According to r2SCAN+U, scaled to measurement, CaHfO3 in P42mc has a r2SCAN+U-derived photon energy of Mn(II) emission of 1.77 eV. At the r2SCAN+U, scaled to measurement level, farringtonite Mg3(PO4)2 in P21/c shows a r2SCAN+U-derived photon energy of Mn(II) emission of 1.97 eV. At the r2SCAN+U, scaled to measurement level, K2SrBr4 in Pbam (ion: Mn2+, site: Sr) shows a r2SCAN+U-derived photon energy of Mn(II) emission of 2.09 eV. At the r2SCAN+U, scaled to measurement level, Zn2GeSiN4 in I-4 shows a r2SCAN+U-derived photon energy of Mn(II) emission of 1.98 eV. At the r2SCAN+U, scaled to measurement level, NaMgZnBeScSe5 in P1 shows a r2SCAN+U-derived photon energy of Mn(II) emission of 1.80 eV. According to r2SCAN+U, scaled to measurement, KCa7GaSn6Te7O42 in P1 has a r2SCAN+U-derived photon energy of Mn(II) emission of 1.79 eV. According to r2SCAN+U, scaled to measurement, BaLa2ZnO5 in I4/mcm has a r2SCAN+U-derived photon energy of Mn(II) emission of 1.82 eV. According to r2SCAN+U, scaled to measurement, CaLuGaO4 in Pnma has a r2SCAN+U-derived photon energy of Mn(II) emission of 1.75 eV. At the r2SCAN+U, scaled to measurement level, SrHfO3 in Pnma (ion: Mn2+, site: Sr) shows a r2SCAN+U-derived photon energy of Mn(II) emission of 2.12 eV. According to r2SCAN+U, scaled to measurement, CaTe2O5 in P4_2/nbc (ion: Mn2+) has a r2SCAN+U-derived photon energy of Mn(II) emission of 1.96 eV. At the r2SCAN+U, scaled to measurement level, CaHfTeO6 in P312 shows a r2SCAN+U-derived photon energy of Mn(II) emission of 2.43 eV. According to r2SCAN+U, scaled to measurement, Cs2MgSiS4 in C2 has a r2SCAN+U-derived photon energy of Mn(II) emission of 1.73 eV.